* tetragonal InBP₂ in P-4m2, tetragonal, point defect Sn_In, 1 of 8 replaced: revPBE+D3(BJ) (remark: doubtful: it includes the strain energy of another functional's geometry) substitution energy 0.81 eV
* orthorhombic PtSi in Pnma, Ir substituting for Pt, 1 in 16: r2SCAN (remark: doubtful: it includes the strain energy of another functional's geometry) substitution energy -0.44 eV
* C40 CrSi2 in P6222, Nb substituting for Cr, 1 in 9: r2SCAN substitution energy 0.03 eV
* AlB2-type HfB₂, point defect C_B, 1 of 16 replaced: rSCAN (remark: doubtful: it includes the strain energy of another functional's geometry) substitution energy 2.24 eV